First-principles data

PBEsol on HSE06 geometries run on wurtzite aluminium nitride (space group P6_3mc), zirconium dopant on an aluminum site, charge 0, spin 1/2, about Cs symmetry, nucleus: N with 3 Al at 1.85 to 1.87 Å and 1 Zr at 2.13 Å, 2.13 Å from the atom with the most spin (remark: the sign means little, as η is near 1) finished: C_Q(¹⁴N) = 0.51 MHz